Computed values

At the rev-vdW-DF2//r²SCAN+rVV10 level, the reaction Si-H* + Hf(MeCp)2Me(OMe) → Si-Hf(MeCp)2(OMe)* + CH4 (ligand exchange on a hydrogen-ended surface) on Si(100)-(2×1) with H-Si-Si-H surface dimers (1.18 nm² supercell) (remark: not checked against measurements) shows an adsorption energy before reaction (negative if bound) of -0.62 eV, a reaction energy (from the separated reactants to the separated products) of -1.06 eV, a reaction energy (from the separated reactants to the separated products, at the best site found) of -1.27 eV and a reaction energy (from the separated reactants to the adsorbed products, before desorption) of -0.57 eV.
According to RPBE//r²SCAN+rVV10, the reaction O-Zr(NMe2)3* + H → O-Zr(NMe2)2(NMeCH2)* + H2 (hydrogen abstraction by a radical; following O-H* + Zr(NMe2)4 → O-Zr(NMe2)3* + HNMe2; the grafted Zr is bonded to one O and one OH of the surface) on α-cristobalite SiO2(101) with 4.9 Q3 silanols (single Si-OH) per nm² (1.63 nm² supercell) (remark: not checked against measurements) has an adsorption energy before reaction (negative if bound) of 0.05 eV, a reaction energy (from the separated reactants to the separated products) of -0.81 eV, a reaction energy (from the separated reactants to the adsorbed products, before desorption) of -0.76 eV and a desorption energy of the gaseous product of -0.05 eV.